Computed values

With HISS, we obtain for O interstitial near the o-HfO2(100)/a-SiO2 interface (1.2 Å from interface 1 in a-SiO2, bonded to 2 O for q = +2 and to 1 Hf + 1 Si for q = -2) (remark: one site in one model; not converged with the cell's size; the same calculation in HSE06 missed its lab check) a transition level above valence band of orthorhombic HfO2 (0/-2) of 3.10 eV.

Calculations on V_O near the interface of orthorhombic HfO2 with its (100) face on amorphous Al2O3 (depth 0.1 Å into o-HfO2 measured from interface 2, 1 Al + 2 Hf coordination) with HSE06 (remark: one site in one model; a metastable level; includes a wider rearrangement of the stack; this method missed its lab check) yield a transition level above valence band of orthorhombic HfO2 (-1/-2) of 5.34 eV, a transition level below conduction band of orthorhombic HfO2 (-1/-2) of 0.69 eV, a transition level above valence band of amorphous Al2O3 (-1/-2) of 4.85 eV and a transition level below conduction band of amorphous Al2O3 (-1/-2) of 0.59 eV.